DFT results

* single gas-phase pair of neutral Mg and Ge atoms, lowest-lying state found, measured from the free-atom dissociation limit: scalar-relativistic Hartree-Fock (remark: not checked against measurements) interatomic potential energy U(r) at r = 0.2 Å 7352.8 eV, interatomic potential energy U(r) at r = 0.25 Å 4655.1 eV, interatomic potential energy U(r) at r = 0.3 Å 3049.0 eV, interatomic potential energy U(r) at r = 0.35 Å 2069.5 eV, interatomic potential energy U(r) at r = 0.4 Å 1445.1 eV, interatomic potential energy U(r) at r = 0.45 Å 1039.3 eV